WSSe, neutral S on the Se site in a sheet, calculated in a cell of 36 atoms
functional: DFT-PBEsol
thickness d from the bottommost to the topmost atom: 3.296 angstrom
avg. 1NN radial relaxation around the defect (+ outward, − inward): -0.005 angstrom
maximum change in position of a host atom: 0.046 angstrom